Calculated properties

| Crystal | Case | Method | Remark | Common logarithm of the forward rate coefficient in s⁻¹, with zero-point correction, at 125 °C | Common logarithm of the forward rate coefficient in s⁻¹, with zero-point correction, at 400 °C | Decadic logarithm of the ZPVE-corrected rate constant of the reverse reaction in s⁻¹ at 125 °C | Decadic logarithm of the ZPVE-corrected rate constant of the reverse reaction in s⁻¹ at 400 °C |
|---|---|---|---|---|---|---|---|
| Si3≡Si• dangling bond near the HfO₂/Si(001) interface | 0.7 Å into the Si from interface 2, the lower (001) face of Si against HfO2, total charge 0, reaction: Si-H + H′2 → Si-H′ + HH′ | r2SCAN + transition-state theory with a kT/h prefactor | one path at one site in one model; the same calculation in HSE06 missed its lab check | -9.6 | -0.1 | -4.0 | 3.1 |